Task: estimate the r²SCAN result for WC-type MoN (P-6m2) (+2% uniaxial strain along [1-100], other dimensions held).
Answer: minimum optical phonon frequency ω_min at the Γ point (imaginary modes negative) 468.3 cm-1

Q: What does r²SCAN+rVV10 give for cubic barium fluoride (Fm-3m)?
A: The minimum optical phonon frequency ω_min at the Γ point (imaginary modes negative) is 198.3 cm-1.

Task: estimate the r²SCAN+rVV10 result for hcp iron (P6_3/mmc).
Answer: minimum optical phonon frequency ω_min at the Γ point (imaginary modes negative) 245.3 cm-1

Q: What does PET-OMat-S (machine-learned potential) give for Ga2N7Sc5 (R-3m)?
A: The minimum optical phonon frequency ω_min at the Γ point (imaginary modes negative) is -147.5 cm-1.

Task: estimate the GGA-PBE result for O4SiSn (Cmmm) (biaxial ε∥ = -1.5%, (100) plane).
Answer: minimum optical phonon frequency ω_min at the Γ point (imaginary modes negative) 146.5 cm-1

Task: estimate the SevenNet-0+D3(BJ) (machine-learned potential) result for Ru2SnSeS2 (Pc).
Answer: minimum optical phonon frequency ω_min at the Γ point (imaginary modes negative) 48.65 cm-1

Q: What does GGA-PBE give for MoO6W (P4mm) (biaxial ε∥ = -0.8%, (001) plane)?
A: The minimum optical phonon frequency ω_min at the Γ point (imaginary modes negative) is -357.9 cm-1.

Task: estimate the LDA result for 2H-copper indium oxide (biaxial ε∥ = -3.6%, (0001) plane).
Answer: minimum optical phonon frequency ω_min at the Γ point (imaginary modes negative) 38.86 cm-1

Q: What does GGA-PBEsol give for ω-Zr (P6/mmm)?
A: The minimum optical phonon frequency ω_min at the Γ point (imaginary modes negative) is 67.38 cm-1.

Q: What does PET-MAD-S 1.6 (machine-learned potential) give for wurtzite BP (P63mc) (at 7.5 GPa)?
A: The minimum optical phonon frequency ω_min at the Γ point (imaginary modes negative) is 227.2 cm-1.

Q: What does MACE-MPA-0 (machine-learned potential) give for BInN2 (P3m1)?
A: The minimum optical phonon frequency ω_min at the Γ point (imaginary modes negative) is 205.2 cm-1.

Q: What does PET-OMat-S (machine-learned potential) give for AsCs2FeI (Ima2) (remark: doubtful: it relaxed to a cell whose proportions differ from the given one's by over 8%)?
A: The minimum optical phonon frequency ω_min at the Γ point (imaginary modes negative) is 26.97 cm-1.

Q: What does GGA-PBE give for TaW3 (Fm-3m)?
A: The minimum optical phonon frequency ω_min at the Γ point (imaginary modes negative) is 172.9 cm-1.

Q: What does PET-MAD-S 1.6 (machine-learned potential) give for C6Ta5V (Pmmm)?
A: The minimum optical phonon frequency ω_min at the Γ point (imaginary modes negative) is 65.99 cm-1.

Task: estimate the LDA result for Na3InF6 (Fm-3m) (at 20 GPa).
Answer: minimum optical phonon frequency ω_min at the Γ point (imaginary modes negative) -222.5 cm-1

Q: What does GGA-PBEsol give for hafnium titanate (HfTiO4) (I-4m2) (uniaxial strain ∥ [001]: +3%) (remark: doubtful)?
A: The minimum optical phonon frequency ω_min at the Γ point (imaginary modes negative) is -60.49 cm-1.